Formula & Symmetry & Method & Result \\
\hline
Sr₂Hf₃O₈ & C2/m, no. 12 & r2SCAN shifted to the HSE06 gap & RI at 589 nm (almost normal to the bc plane) 1.84; 589 nm refractive index for polarization 10° off the c-axis 1.91; n_b(589 nm) 1.92 \\
Sc₄Ir₂Ag & R-3m, no. 166 & r²SCAN & R(450 nm) 39 %; R(550 nm) 45 %; R(633 nm) 50 %; R(650 nm) 50 % \\
Y₂PdZn₂ & C2/m, no. 12 & r²SCAN & number of electrons in occupied 4d states per Y atom 2.3; mean energy of the filled yttrium 4d states measured from the Fermi level -1.82 eV; number of electrons in occupied 4d states per Pd atom 9.4; mean energy of the filled palladium 4d states measured from the Fermi level -3.39 eV; number of electrons in occupied 3d states per Zn atom 9.9; mean energy of the filled zinc 3d states measured from the Fermi level -7.32 eV \\
Nb3AsN & Cmcm & r²SCAN & Im ε_inter at ħω = 3 eV 18; Im ε_inter at ħω = 5 eV 9.8 \\